Calculations on ScGe<sub>2</sub>GaSeS<sub>4</sub> (Cm) with GGA-PBEsol yield a formation enthalpy of -0.7 eV per atom. With GGA-PBEsol, we obtain for Ta<sub>4</sub>Mo (R-3m) (ε_[11-20] = +2.25%, uniaxial) a lowest optical-branch frequency at the BZ center (negative for an imaginary mode) of 122.7 cm^-1.